Calculated properties

Formula, Case, Method, Remark, Adsorption energy of the reacted state relative to the gas-phase molecule (negative if exothermic) [eV]
"hexafluorobutadiene adsorbed on GaN(0001), with NH2 on three in four of the top Ga atoms and NH3 on the rest", "coverage 0.95 per nm², reacted: split into C4H2NF5 (with NH2 from the surface, unbound) and F (on Ga), 1 C-F bond opened", RPBE-D3//r²SCAN+rVV10, not checked against measurements; the slab has an unscreened polarization field; other products may be lower, -2.15
MoCl5 on the bare AlN(10-10) surface, "coverage 1.08 per nm², reacted: split into MoCl4 (on Al and N) and Cl (on Al), 1 Mo-Cl bond opened", rev-vdW-DF2//r²SCAN+rVV10, not checked against measurements; other products may be lower, -6.10
HBr adsorbate on a bare β-Si3N4(10-10) slab, "coverage 0.76 per nm², reacted: split into Br (on Si) and H (on N), 1 Br-H bond opened", rev-vdW-DF2//r²SCAN+rVV10, not checked against measurements; other products may be lower, -3.94
"EtSH adsorbed on bare Si(111), with adatoms and rest atoms (2×2)", "coverage 0.65 per nm², reacted: split into C2H5S (on Si) and H (on Si), 1 S-H bond opened", HSE06-D3//r²SCAN+rVV10, the same calculation in r2SCAN+rVV10 missed its lab check; other products may be lower, -2.62
SiI4 adsorbed on the clean m-HfO2(-111) surface, "coverage 0.76 per nm², reacted: split into SiI3 (on Hf and O) and I (on Hf), 1 I-Si bond opened", ωB97M-V//r²SCAN+rVV10, not checked against measurements; other products may be lower, -3.57
"NH2 adsorbed on bare Ge(111), with adatoms and rest atoms (2×2)", "coverage 0.60 per nm², reacted: its N on 2 Ge, inserted into a surface bond, and in the surface 1 Ge-Ge bond opened", r²SCAN+rVV10, this method missed its lab check; other products may be lower, -2.95
H2O2 adsorbed on bare bixbyite-structured In2O3(111), "coverage 0.56 per nm², reacted: split into O2H (on In) and H (on O), 1 O-H bond opened", ωB97M-V//r²SCAN+rVV10, other products may be lower, -2.25